Computed values

When Hf2NbFe (space group P4/nmm) is calculated with r2SCAN, the formation energy is 0.0 eV/atom.
We ran r2SCAN on Ge2YZn4 (space group C2/m) and found that its formation energy is -0.3 eV/atom.
We ran r2SCAN on CoNbPd4 (space group P4/nmm) and found that its formation energy is -0.2 eV/atom.
We ran r2SCAN+rVV10 on PtAlCrSe4 (space group P2/m) and found that its formation energy is -0.7 eV/atom.
When BCo2Si (space group P2_1) is calculated with r2SCAN, the formation energy is -0.2 eV/atom.
We ran r2SCAN on Mn3NiSi4 (space group P2_1) and found that its formation energy is -0.3 eV/atom.
When Ba3N3Y (space group R3m) is calculated with r2SCAN, the formation energy is -0.8 eV/atom.
We ran r2SCAN+rVV10 on AlBiPtSe4 (space group P-1) and found that its formation energy is -0.5 eV/atom.
When BaO4S (space group P4/nmm) is calculated with r2SCAN+rVV10, the formation energy is -2.4 eV/atom. In experiments on BaO4S (barite, Pnma), the formation enthalpy is -1465 kJ/mol (298 K).
When CoCuO2Rb (space group P2_1) is calculated with r2SCAN+U, the formation energy is -1.1 eV/atom.
We ran r2SCAN on N4Sc3Zr (space group P6_3/mmc) and found that its formation energy is -2.1 eV/atom.
When Al2HfS5 (space group I-4m2) is calculated with r2SCAN+rVV10, the formation energy is -1.4 eV/atom.